Computed values

With LAK ΔSCF on r2SCAN geometries, we obtain for a Zn atom (neighbours O at 1.93, 1.99, 2.02 and 2.05 Å; nearest metal Zn at 2.96 Å; 2.33 Å from the defect) at interstitial H (charge +1; as a hydroxyl; nearest metals Zn at 2.3 Å, Zn at 2.4 Å, Zn at 2.5 Å, Zn at 2.7 Å and Zn at 2.7 Å) in amorphous Ga-Zn oxide (Ga:Zn = 1:5) (remark: not checked against measurements; a learned potential made the glass; includes a lasting rearrangement of the glass; without the cell's charged background, about 0.2 eV higher per unit of positive charge) a core-level Zn 2p binding-energy shift (relative to its element's mean in the defect-free film) of 0.38 eV.

Calculations on B at the Mo Σ3 (112) symmetric tilt GB with [1-10] tilt axis (bcc) (lowest-energy site, one solute atom per 0.73 nm²) with r2SCAN meta-GGA yield a shortest B-Mo distance from the solute of 2.08 Å, a Bader charge of the B solute of -1.12 e and a Voronoi volume of the B solute of 9.7 Å³.

With rev-vdW-DF2, we obtain for TiCl4/Pd(111), clean surface (molecular adsorption, coverage 0.95 nm⁻²) (remark: the same calculation in r2SCAN+rVV10 missed its lab check) an adsorption energy (negative if bound) of -1.68 eV.

Calculations on an O atom (neighbours Ga at 1.87 Å (which has 3 O), Ga at 1.95 Å (5 O), Ga at 1.95 Å (4 O); 1.91 Å from the defect) at an O vacancy holding one H (charge 0; as H on metal; the missing O was bonded to 3 Ga; nearest metals Ga at 1.2 Å, Ga at 1.8 Å, Ga at 2.5 Å, Ga at 3.1 Å and Ga at 3.2 Å) in amorphous Ga2O3 with HSE06 on r2SCAN geometries (remark: not checked against measurements; a learned potential made the glass; this form is never the stable one in HSE06) yield an isotropic ¹⁷O hyperfine coupling of -33.2 MHz, a principal ¹⁷O hyperfine value (smallest in size) of -18.0 MHz, a principal ¹⁷O hyperfine value (middle in size) of -18.2 MHz and a principal ¹⁷O hyperfine value (largest in size) of -63.5 MHz.

With harmonic transition-state theory on RPBE//rev-vdW-DF2, we obtain for the reaction Ti(CH3)Cl3* + AlH3* → Ti(CH3)Cl2* + AlH3Cl* on Al-terminated γ-TiAl(110) (remark: a bond is so stretched that an adsorbate may be little more than its pieces; may include the slab's own magnetism) a log10 of the backward rate constant in s⁻¹ (300 °C, per site at unit coverages) of 0.9.

Calculations on O at an interstitial site in amorphous In-Ga-Zn oxide (In:Ga:Zn = 5:1:3 at. ratio) (at a site where it rests at charge 0 as a peroxide ion, with O bonded to Ga at 1.87 Å, In at 2.20 Å, and O bonded to Zn at 1.98 Å, Zn at 2.07 Å, Fermi level at the conduction band minimum, against ½O2) with r2SCAN meta-GGA (remark: a learned potential made the glass; not checked against measurements, and a related check on crystals missed; one site in one model) yield a formation energy (charge 0) of 0.98 eV and a formation energy (charge -2) of 0.14 eV.

Calculations on a P substitutional on Ga in zinc-blende gallium(III) arsenide (#216) (charge +1, spin 1/2, about C3v symmetry, nucleus: P with 4 As at 2.42 to 2.46 Å, part of the defect, 2.46 Å from the atom with the most spin) with PBEsol on HSE06 geometries yield a net spin on the atom (in its Voronoi cell) of 0.110 electrons.

Calculations on a-Ga-Zn-O (Ga:Zn = 2:1) containing an O_i defect (at a site where it rests at charge 0 as a peroxide ion, with O bonded to Ga at 1.89 Å, Ga at 2.00 Å, Zn at 2.45 Å, and O bonded to Zn at 1.97 Å, Ga at 2.07 Å) with DD-PBE0 (remark: a learned potential made the glass; not checked against measurements, and a related check on crystals missed; a single hole may be bound too weakly; one site in one model) yield a transition level below conduction band (0/-1) of 1.44 eV, a transition level below conduction band (-1/-2) of 2.54 eV, a transition level above valence band (0/-1) of 3.19 eV and a transition level above valence band (-1/-2) of 2.09 eV.

Calculations on P on O's site in InGaZnO4 (P2/m) (with its cations ordered, on the O site with 3 In + 1 Zn neighbours at a mean 2.12 Å, net spin 1 μB at charge +4 and 0 μB at charge +3) with HISS (remark: it has rearranged away from the named sites; one charge is never the lowest (negative U); an unsure charge correction) yield a mass-weighted displacement ΔQ between the charge states (+4/+3) of 7.66 amu^½ Å and a largest displacement of an atom between the charge states (+4/+3) of 0.85 Å.

Calculations on the gas-phase reaction MoCp2H2 + H2 → MoCpH3 + CpH with ωB97M(2)//PBE0-D3(BJ) (remark: not checked against measurements; far from the other functionals; a ground state's spin is unsure) yield a reaction enthalpy at 298 K of 367.2 kJ/mol.

With CCSD(T)//ωB97X-D3(BJ), we obtain for the gas-phase dissociation SnH3Et → SnH3 + C2H5 (remark: not checked against measurements) a bond dissociation energy at 0 K of 2.77 eV.

With HSE06 hybrid DFT, we obtain for interstitial H in amorphous Ga-Zn oxide (Ga:Zn = 1:1) (mean over 4 sites with 3 Zn around the hydroxyl's O) (remark: a learned potential made the glass; not checked against measurements) a lowest single-hop barrier (charge +1, the proton moves to another O) of 0.79 eV.